First-principles data

Formula & Symmetry & Case & Functional & Ionization energy [eV] \\
\hline
CuGeO$_{3}$ (11$\bar{2}$0) & R$\bar{3}$ & outermost layer O, subsurface O and Ge, from the bulk band edges & HSE06 & 8.7 \\
cubic perovskite CdCsF₃ & - & (100) face, top layer CsF, then CdF₂, from the bulk band edges & r2SCAN & 5.9 \\
BaGd$_{2}$PdO$_{5}$ (001) & P4/mbm & outermost layer a half layer of O, subsurface Gd$_{2}$O, from the bulk band edges & r2SCAN & 6.0 \\
Cd$_{3}$BeSe$_{4}$ (110) & P$\bar{4}$3m & outermost layer CdBeSe$_{2}$, subsurface Se, from the bulk band edges & HSE06 & 6.4 \\
Ba$_{3}$Fe$_{2}$O$_{6}$ (103) & I4/mmm & outermost layer Ba, subsurface O, from the bulk band edges & HSE06 & 3.9 \\
Ba2LaTaO6 & P21/c & (001) surface, ending in O over 2 Ba, from the bulk band edges & HSE06 & 4.7 \\
ordered CaSe$_{0.8}$S$_{0.2}$ (001) & Immm & outermost layer a half layer of CaSe, subsurface CaS, from the bulk band edges & HSE06 & 5.3 \\
ScRhZn$_{4}$ (100) & F$\bar{4}$3m & outermost layer 2 Zn, subsurface Sc, from the bulk band edges & r2SCAN & 4.3 \\
Cu$_{2}$SiO$_{3}$ (051) & Imm2 & outermost layer CuO, subsurface a half layer of O and Si, from the bulk band edges & r2SCAN & 5.9 \\
BaInGaF$_{6}$ (11$\bar{2}$2) & P3m1 & outermost layer F, subsurface a half layer of F and GaF, from the bulk band edges & HSE06 & 5.8 \\
La$_{2}$Mn$_{2}$O$_{3}$Se$_{2}$ (103) & I4/mmm & outermost layer a half layer of MnO, subsurface Se, from the bulk band edges & r2SCAN & 4.0 \\
CaSnIrO$_{6}$ (0001) & P$\bar{3}$1c & outermost layer a half layer of Ca, subsurface 3 O, from the bulk band edges & r2SCAN & 4.9 \\
calcite (CaCO$_{3}$) & - & (0001) slab, outermost layer a half layer of Ca, subsurface CO$_{3}$, from the bulk band edges & r2SCAN & 5.8 \\
BaMgF$_{4}$ (100) & Cmcm & outermost layer BaMgF$_{4}$, subsurface BaMgF$_{4}$, from the bulk band edges & HSE06 & 8.3 \\
Sr$_{3}$V$_{2}$H$_{2}$O$_{5}$ (103) & Immm & outermost layer a half layer of O, subsurface Sr, from the bulk band edges & r2SCAN & 3.1 \\
Cs$_{3}$Bi$_{2}$Br$_{9}$ perovskite (10$\bar{1}$1) & - & outermost layer a half layer of Br, subsurface CsBr, from the bulk band edges & r2SCAN+rVV10 & 6.3 \\
Pb$_{3}$ZrTi$_{2}$O$_{9}$ (100) & Pmm2 & outermost layer Pb$_{3}$O$_{3}$, subsurface ZrTi$_{2}$O$_{6}$, from the bulk band edges & HSE06 & 5.3 \\
NH$_{4}$Sn(SO$_{4}$)F (010) & P2$_{1}$/c & outermost layer H, subsurface N, from the bulk band edges & HSE06 & 6.1 \\
VO(AsO$_{4}$) & Pnma & (101) slab, outermost layer O, subsurface V, from the bulk band edges & HSE06 & 9.4 \\
SrLa$_{2}$RhO$_{6}$ (001) & P2$_{1}$/c & outermost layer O, subsurface O and SrRh, from the bulk band edges & r2SCAN & 3.6 \\
ordered Hg$_{0.5}$Zn$_{0.5}$Te (010) & Pmc2$_{1}$ & outermost layer HgTe, subsurface Zn, from the bulk band edges & r2SCAN+rVV10 & 5.1 \\
ZnAlON (100) & Pca2$_{1}$ & outermost layer ZnAlON, subsurface ZnAlON, from the bulk band edges & r2SCAN & 6.2 \\
Ba$_{2}$CaSi$_{2}$O$_{6}$ (0001) & R$\bar{3}$m & outermost layer Si, subsurface Ba, from the bulk band edges & r2SCAN & 5.2 \\
MnHP2O7 & P21/c & (100) surface, ending in Mn over half a plane of O, half a plane of O and PO, from the bulk band edges & r2SCAN+U & 7.8 \\
Bi4In2S9 & P-3c1 & (0001) surface, ending in Bi over 3 S and In, from the bulk band edges & HSE06 & 4.9 \\
BiMgVO$_{5}$ (010) & P2$_{1}$/c & outermost layer O, subsurface O, from the bulk band edges & HSE06 & 8.7 \\
CsSb$_{2}$F$_{7}$ (010) & C2/c & outermost layer 2 F, subsurface F, from the bulk band edges & HSE06 & 7.9 \\
GaIrS & Pmn21 & (110) surface, ending in GaS over Ir, from the bulk band edges & HSE06 & 5.3 \\
MnAlSi (001) & I4mm & outermost layer Al, subsurface Mn, from the bulk band edges & HSE06 & 4.1 \\
TlCdBr$_{3}$ (101) & Pnma & outermost layer Br, subsurface Tl, from the bulk band edges & r2SCAN+rVV10 & 6.6 \\
Ba(PF$_{6}$)F (010) & P$\bar{1}$ & outermost layer F, subsurface F and Ba, from the bulk band edges & HSE06 & 9.3 \\
InGeTe3 & R-3 & (10-14) surface, ending in Te over InTe and Ge, from the bulk band edges & r2SCAN+rVV10 & 5.5 \\